Calculated properties

Co₂Te₃O₇(SeO₃) [Pnma]
functional: r²SCAN+U shifted to the HSE06 gap
direct optical absorption onset E_onset at 1 μm⁻¹: 3.85 eV
theoretical absorption onset relative to the band gap: 0.06 eV
direct optical absorption onset E_onset at 10 μm⁻¹: 4.17 eV
α_direct at λ = 589 nm: 0.00 per μm
photovoltaic efficiency limit of a 0.5 μm film from direct optical transitions: 0.2 %

Cs₂LaBiS₄ [P2/m]
functional: r²SCAN+rVV10 shifted to the HSE06 gap
direct optical absorption onset E_onset at 1 μm⁻¹: 3.04 eV
theoretical absorption onset relative to the band gap: 0.47 eV
direct optical absorption onset E_onset at 10 μm⁻¹: 3.53 eV
α_direct at λ = 589 nm: 0.00 per μm
photovoltaic efficiency limit of a 0.5 μm film from direct optical transitions: 3.6 %

ZnBeS₂ [P4̄m2]
functional: r²SCAN shifted to the HSE06 gap
direct optical absorption onset E_onset at 1 μm⁻¹: 4.58 eV
theoretical absorption onset relative to the band gap: 0.46 eV
direct optical absorption onset E_onset at 10 μm⁻¹: 5.35 eV
α_direct at λ = 589 nm: 0.00 per μm
photovoltaic efficiency limit of a 0.5 μm film from direct optical transitions: 0.0 %

K3CdBr5 [I4/mcm]
functional: r²SCAN+rVV10 shifted to the HSE06 gap
direct optical absorption onset E_onset at 1 μm⁻¹: 4.24 eV
theoretical absorption onset relative to the band gap: 0.28 eV
direct optical absorption onset E_onset at 10 μm⁻¹: 4.94 eV
α_direct at λ = 589 nm: 0.00 per μm
photovoltaic efficiency limit of a 0.5 μm film from direct optical transitions: 0.0 %

CsSc₃(SeO₃)₂F₆ [P3̄m1]
functional: r²SCAN shifted to the HSE06 gap
direct optical absorption onset E_onset at 1 μm⁻¹: 6.12 eV
theoretical absorption onset relative to the band gap: 0.07 eV
direct optical absorption onset E_onset at 10 μm⁻¹: 6.31 eV
α_direct at λ = 589 nm: 0.00 per μm
photovoltaic efficiency limit of a 0.5 μm film from direct optical transitions: 0.0 %

C₁₇H₁₅N₃O₄S [P1̄]
functional: r²SCAN+rVV10 shifted to the HSE06 gap
direct optical absorption onset E_onset at 1 μm⁻¹: 2.97 eV
theoretical absorption onset relative to the band gap: 0.04 eV
direct optical absorption onset E_onset at 10 μm⁻¹: 3.13 eV
α_direct at λ = 589 nm: 0.00 per μm
photovoltaic efficiency limit of a 0.5 μm film from direct optical transitions: 4.8 %

Mg₂WO₅ [Cmcm]
functional: r²SCAN shifted to the HSE06 gap
direct optical absorption onset E_onset at 1 μm⁻¹: 4.52 eV
theoretical absorption onset relative to the band gap: 0.62 eV
direct optical absorption onset E_onset at 10 μm⁻¹: 5.00 eV
α_direct at λ = 589 nm: 0.00 per μm
photovoltaic efficiency limit of a 0.5 μm film from direct optical transitions: 0.0 %

NaGdHgF₆ [P3]
functional: r²SCAN shifted to the HSE06 gap
direct optical absorption onset E_onset at 1 μm⁻¹: 5.91 eV
theoretical absorption onset relative to the band gap: 0.52 eV
direct optical absorption onset E_onset at 10 μm⁻¹: 6.30 eV
α_direct at λ = 589 nm: 0.00 per μm
photovoltaic efficiency limit of a 0.5 μm film from direct optical transitions: 0.0 %

C₉H₁₃FN₆O₃ [P1̄]
functional: r²SCAN+rVV10 shifted to the HSE06 gap
direct optical absorption onset E_onset at 1 μm⁻¹: 4.28 eV
theoretical absorption onset relative to the band gap: 0.23 eV
direct optical absorption onset E_onset at 10 μm⁻¹: 4.48 eV
α_direct at λ = 589 nm: 0.00 per μm
photovoltaic efficiency limit of a 0.5 μm film from direct optical transitions: 0.0 %

CsGaMo2O8 [P-3m1]
functional: r²SCAN shifted to the HSE06 gap
direct optical absorption onset E_onset at 1 μm⁻¹: 5.78 eV
theoretical absorption onset relative to the band gap: 0.22 eV
direct optical absorption onset E_onset at 10 μm⁻¹: 5.85 eV
α_direct at λ = 589 nm: 0.00 per μm
photovoltaic efficiency limit of a 0.5 μm film from direct optical transitions: 0.0 %

Ba₂Zn(BO₃)₂ [C2/m]
functional: r²SCAN shifted to the HSE06 gap
direct optical absorption onset E_onset at 1 μm⁻¹: 6.34 eV
theoretical absorption onset relative to the band gap: 0.63 eV
direct optical absorption onset E_onset at 10 μm⁻¹: 7.42 eV
α_direct at λ = 589 nm: 0.00 per μm
photovoltaic efficiency limit of a 0.5 μm film from direct optical transitions: 0.0 %

RbCaNbS₄ [P2₁/m]
functional: r²SCAN+rVV10 shifted to the HSE06 gap
direct optical absorption onset E_onset at 1 μm⁻¹: 3.30 eV
theoretical absorption onset relative to the band gap: 0.34 eV
direct optical absorption onset E_onset at 10 μm⁻¹: 3.43 eV
α_direct at λ = 589 nm: 0.00 per μm
photovoltaic efficiency limit of a 0.5 μm film from direct optical transitions: 2.3 %

RbZn2P3O10 [C2/c]
functional: r²SCAN shifted to the HSE06 gap
direct optical absorption onset E_onset at 1 μm⁻¹: 7.03 eV
theoretical absorption onset relative to the band gap: 0.72 eV
direct optical absorption onset E_onset at 10 μm⁻¹: 8.02 eV
α_direct at λ = 589 nm: 0.00 per μm
photovoltaic efficiency limit of a 0.5 μm film from direct optical transitions: 0.0 %

Cs₂Ba₂NpO₆ [C2/m]
functional: r²SCAN shifted to the HSE06 gap
direct optical absorption onset E_onset at 1 μm⁻¹: 5.14 eV
theoretical absorption onset relative to the band gap: 0.95 eV
direct optical absorption onset E_onset at 10 μm⁻¹: 5.30 eV
α_direct at λ = 589 nm: 0.00 per μm
photovoltaic efficiency limit of a 0.5 μm film from direct optical transitions: 0.0 %

gamma-glycine (C₂H₅O₂N) [P3₁]
functional: r²SCAN+rVV10 shifted to the HSE06 gap
direct optical absorption onset E_onset at 1 μm⁻¹: 7.02 eV
theoretical absorption onset relative to the band gap: 0.15 eV
direct optical absorption onset E_onset at 10 μm⁻¹: 7.50 eV
α_direct at λ = 589 nm: 0.00 per μm
photovoltaic efficiency limit of a 0.5 μm film from direct optical transitions: 0.0 %

calcium heptafluorotantalate [P2₁/m]
functional: r²SCAN shifted to the HSE06 gap
direct optical absorption onset E_onset at 1 μm⁻¹: 7.90 eV
theoretical absorption onset relative to the band gap: 0.11 eV
direct optical absorption onset E_onset at 10 μm⁻¹: 8.26 eV
α_direct at λ = 589 nm: 0.00 per μm
photovoltaic efficiency limit of a 0.5 μm film from direct optical transitions: 0.0 %

PbAc₂MgO₆ [P2₁/c]
functional: r²SCAN shifted to the HSE06 gap
direct optical absorption onset E_onset at 1 μm⁻¹: 3.86 eV
theoretical absorption onset relative to the band gap: 0.35 eV
direct optical absorption onset E_onset at 10 μm⁻¹: 4.15 eV
α_direct at λ = 589 nm: 0.00 per μm
photovoltaic efficiency limit of a 0.5 μm film from direct optical transitions: 0.1 %

SrCaNiWO₆ [Pc]
functional: r²SCAN+U shifted to the HSE06 gap
direct optical absorption onset E_onset at 1 μm⁻¹: 4.52 eV
theoretical absorption onset relative to the band gap: 0.09 eV
direct optical absorption onset E_onset at 10 μm⁻¹: 4.62 eV
α_direct at λ = 589 nm: 0.00 per μm
photovoltaic efficiency limit of a 0.5 μm film from direct optical transitions: 0.0 %

LiNbTeO₆ [R3]
functional: r²SCAN shifted to the HSE06 gap
direct optical absorption onset E_onset at 1 μm⁻¹: 4.32 eV
theoretical absorption onset relative to the band gap: 0.39 eV
direct optical absorption onset E_onset at 10 μm⁻¹: 4.79 eV
α_direct at λ = 589 nm: 0.00 per μm
photovoltaic efficiency limit of a 0.5 μm film from direct optical transitions: 0.0 %

Cs3NiCl5 [P-1]
functional: r²SCAN+U+rVV10 shifted to the HSE06 gap
direct optical absorption onset E_onset at 1 μm⁻¹: 3.88 eV
theoretical absorption onset relative to the band gap: 0.05 eV
direct optical absorption onset E_onset at 10 μm⁻¹: 5.09 eV
α_direct at λ = 589 nm: 0.00 per μm
photovoltaic efficiency limit of a 0.5 μm film from direct optical transitions: 0.1 %

C₁₂H₁₃O₉Rb [P1̄]
functional: r²SCAN+rVV10 shifted to the HSE06 gap
direct optical absorption onset E_onset at 1 μm⁻¹: 5.55 eV
theoretical absorption onset relative to the band gap: 0.03 eV
direct optical absorption onset E_onset at 10 μm⁻¹: 6.46 eV
α_direct at λ = 589 nm: 0.00 per μm
photovoltaic efficiency limit of a 0.5 μm film from direct optical transitions: 0.0 %

KNa3Al4Se6 [C2/m]
functional: r²SCAN+rVV10 shifted to the HSE06 gap
direct optical absorption onset E_onset at 1 μm⁻¹: 2.93 eV
theoretical absorption onset relative to the band gap: 0.28 eV
direct optical absorption onset E_onset at 10 μm⁻¹: 3.50 eV
α_direct at λ = 589 nm: 0.00 per μm
photovoltaic efficiency limit of a 0.5 μm film from direct optical transitions: 5.0 %

CaNbF₇ [P2₁/m]
functional: r²SCAN shifted to the HSE06 gap
direct optical absorption onset E_onset at 1 μm⁻¹: 6.88 eV
theoretical absorption onset relative to the band gap: 0.12 eV
direct optical absorption onset E_onset at 10 μm⁻¹: 7.27 eV
α_direct at λ = 589 nm: 0.00 per μm
photovoltaic efficiency limit of a 0.5 μm film from direct optical transitions: 0.0 %

NaMg2TcN4 [Pmn21]
functional: r²SCAN shifted to the HSE06 gap
direct optical absorption onset E_onset at 1 μm⁻¹: 3.09 eV
theoretical absorption onset relative to the band gap: 0.01 eV
direct optical absorption onset E_onset at 10 μm⁻¹: 3.27 eV
α_direct at λ = 589 nm: 0.00 per μm
photovoltaic efficiency limit of a 0.5 μm film from direct optical transitions: 3.5 %